Simulation summary

At the PET-MAD-S 1.6 (machine-learned potential) level, a 2D sheet of indium gallium selenide (In$_2$GaSe$_3$) shows a formation energy of -0.65 eV/atom.
According to optB88-vdW, the (010) surface of InSn [C2/m] (6.6 Å film) has a work function of 4.17 eV.
At the PET-MAD-S 1.6 (machine-learned potential) level, Al$_2$Ga$_4$P$_3$N$_3$ [Pm] shows a volume of 15.2 Å³/atom.
According to DFT-LDA, In5AlSb6 [Pm] has a formation energy of -0.08 eV/atom.
At the PBE0 level, strontium hafnium tin oxide (Sr$_2$HfSnO$_6$) [I4/m] shows a theoretical band gap of 6.67 eV.
At the DFT (PBEsol) level, a neutral Pb vacancy (next to 4 Se and 2 Te) in Pb2SeTe [P4mm] (32-atom cell, from the pure elements) shows a formation energy of 2.20 eV.
At the DFT (PBEsol) level, V$_{\mathrm{As}}$ (q = 0) (14-fold site) in Ga$_4$Ta$_2$ScYAs$_4$ [C222] (24-atom host supercell) shows a density of states within about 0.4 eV of the Fermi level of 0.543 states/eV per atom.
At the DFT (PBE) level, N$_{\mathrm{O}}$ (site 2 of 2) in barium zirconium oxide [Cmmm] (16.7% N doping, +0.8% biaxial strain in the (110) plane) shows a net spin moment of the cell of 1 μB and a largest spin moment on one atom of 0.502 μB.